crystal, space group, functional, result
Cu₂GeO₃, Cmc2₁, r2SCAN meta-GGA, "aa component of the lattice thermal conductivity tensor at 300 K (BTE with r2SCAN force constants) 2.75 W/m·K; lattice contribution to the thermal conductivity along b at 300 K (Boltzmann transport, r2SCAN meta-GGA) 1.87 W/m·K; lattice thermal conductivity along the c axis at 300 K (BTE, r2SCAN) 1.68 W/m·K; Λ at κ_cum/κ_L = 0.5 (r2SCAN phonon BTE, 300 K) 5.6 nm; direction-averaged phonon thermal conductivity of the isotopically pure crystal at 300 K from the Boltzmann transport equation with r2SCAN 2.11 W/m·K; 4ph scattering rate Γ_4ph normalised by the total rate for heat-carrying modes at 300 K (BTE with r2SCAN force constants) 21.8 %"
KBi₂, Fd-3m, r2SCAN meta-GGA, volume 36.0 A^3/atom
ZrTi₂C (130) surface, Cmmm, r2SCAN meta-GGA, surface energy per unit area 1.99 J m-2
HfSe₂S, P-1, HSE06 hybrid DFT, calculated band-gap energy 1.12 eV